Formula; Space group; Functional; Result; experiment
RaGdCuO₂(BO₃); #100; r2SCAN+U; "calculated density 7.73 g/cc; formation enthalpy with spin-orbit coupling -2.748 eV per atom"; -
Sc₃Zr₃MnAs₂; #189; r2SCAN meta-GGA; "plasma frequency ω_p 1.99 eV; root-mean-square Fermi velocity 2.25 ×10⁵ m/s; ρ_0 × λ 31.1 ×10⁻¹⁶ Ω m²; minimum unscreened plasma frequency 1.40 eV; maximum Drude plasma frequency 2.82 eV; ρλ product along the best axis 15.9 ×10⁻¹⁶ Ω m²"; -
HgFeCl2; C2/m; r2SCAN+U+rVV10; "⟨V_Bader⟩(Hg) 36.0 Å³; ⟨V_Bader⟩(Fe) 10.6 Å³; ⟨V_Bader⟩(Cl) 25.8 Å³"; -
HfCoIrGa; #216; r2SCAN meta-GGA; magnetic moment 0.0 Bohr magnetons per atom; -
Sr₃USc₂As₆; #12; r2SCAN+rVV10; "average Bader charge of Sr 1.40 e; average Bader charge of U 1.73 e; average Bader charge of Sc 1.70 e; average Bader charge of As -1.56 e"; -
In(SeO₃)F; #2; r2SCAN meta-GGA; volume 14 Å³ per atom; -
Co₅PdPt₂; #139; r2SCAN meta-GGA; ΔE_f 0.0 eV per atom; -
ordered InSb₀.₅P₀.₅; #122; r2SCAN+rVV10; volume 30 Å³ per atom; -
In₂USnBr₈; #2; r2SCAN+U; "average Bader charge of In 0.76 e; average Bader charge of U 2.23 e; average Bader charge of Sn 1.22 e; average Bader charge of Br -0.62 e"; -
Cu₄GeS₄; #14; r2SCAN meta-GGA; "ΔE_hull 55 meV per atom; cohesive energy E_c 3.80 eV per atom; calculated density 4.83 g/cc"; density = 4.789 g/cm³ (monoclinic, single crystal, from X-ray cell)
AgScTe2; P2/m; r2SCAN+rVV10; "m_e* at 10° from [101] 0.38 m_e; m_e* at 11° from [10−1] 0.76 m_e; effective mass of electrons along the crystallographic b axis 0.95 m_e"; -
Sc2MgAg; P4/mmm; r2SCAN meta-GGA; "L* value 77; CIELAB a* (+ red, − green) 0.00; b* value 1; CIE 1976 a,b chroma 1"; -
Sr2ZnGa2; C2/m; r2SCAN meta-GGA; "L* value 76; CIELAB a* (+ red, − green) 1; b* value 0.00; CIE 1976 a,b chroma 1"; -
Cs₂CrTe₃O₁₂; #166; r2SCAN meta-GGA; "effective hole mass parallel to the ab plane 5.3 m_e; m_h* along c 3.9 m_e"; -
SrBON; #14; HSE06 hybrid DFT; calculated band gap E_g 4.8 eV; -
RbZn₄SbO₇; #186; r2SCAN meta-GGA; electron effective mass 0.22 m_e; -
SrLaAgS₃; #12; r2SCAN+rVV10; "hole effective mass along b 0.36 m_e; m_h* along c 0.68 m_e"; -
Cu₂Zn(PO₄)(OH)₃·2H₂O; #14; r2SCAN+U; ΔE_f -1.4 eV per atom; -
C₁₂H₁₅N₂O₄Re; #2; r2SCAN+rVV10; ΔE_f -0.3 eV per atom; -
RbAgBeBr₄; #11; r2SCAN+rVV10; ΔE_f -1.2 eV per atom; -
perovskite-type NdRh₃B; -; r2SCAN meta-GGA; "unscreened free-carrier plasma energy ħω_p 3.75 eV; lowest volume plasmon energy E_p 7.56 eV; absorptance averaged over the solar spectrum in the opaque limit 49 %; luminous transmittance T_lum for a 10 nm thin film 17 %; average interband ε₂ between 800 and 2500 nm 14"; -
KCoB₄O₆F₃; #14; r2SCAN+U; "principal EFG component V_zz at the K site 1.28 ×10²¹ V/m²; potassium electric field gradient (EFG) asymmetry parameter 0.86; K quadrupolar coupling magnitude 1.87 MHz; K NQR frequency ν_NQR (highest line) 1.04 MHz; principal EFG component V_zz at the Co site 9.71 ×10²¹ V/m²; cobalt electric field gradient (EFG) asymmetry parameter 0.30"; -
ZrZnAl; #194; r2SCAN meta-GGA; "interband contribution to ε_2 at 0.5 eV 16; interband contribution to ε_2 at 0.75 eV 18; interband contribution to ε_2 at 1 eV 21; interband contribution to ε_2 at 1.25 eV 21; interband contribution to ε_2 at 1.5 eV 20; interband contribution to ε_2 at 2 eV 18"; -
YAlTiO₅; #55; r2SCAN meta-GGA; "principal EFG component V_zz at the Ti site 5.38 ×10²¹ V/m²; titanium electric field gradient (EFG) asymmetry parameter 0.10; Ti quadrupolar coupling magnitude 32.1 MHz; Ti NQR frequency ν_NQR (highest line) 6.88 MHz"; -